[r2SCAN+D3(BJ)] HfZrSnS2Te3Se (space group Cm): ΔEf = -1.01 eV per atom
[HSE06] TaNiGa (space group P-62m): mean density of states in a window of roughly ±0.2 eV centred on EF = 0.243 states/eV per atom
[PBEsol+D3] CdSnO3 (cadmium metastannate) (space group R3c), (11-20) surface, d_slab = 11.1 Å: electron affinity = 5.67 eV
[r2SCAN+D3(BJ)] PtN2 (space group Pa-3), Mo substituting for Pt, 1 in 16 (remark: doubtful: the moment doesn't fit the electron count, so bands are partly filled on this k-mesh): M_tot per cell = 2.438 μ_B, highest spin magnetic moment among all atomic sites = 1.605 μ_B